(100) tetragonal Cu2La4O surface (space group #139), thickness t = 7.4 Å by GGA-PBEsol => WF 2.67 eV
(110) orthorhombic GaPd2Y surface (space group #62), thickness t = 7.6 Å by WC => WF 3.99 eV
(010) orthorhombic Cd2MgSe3 surface (space group #44), thickness t = 19.2 Å by HSE => calculated bandgap 2.38 eV
Ru3Sn7 (space group Im-3m), Bi substituting for Sn (7-fold site), 1 in 28 by TPSS (remark: doubtful: it includes the strain energy of another functional's geometry) => substitution energy 0.35 eV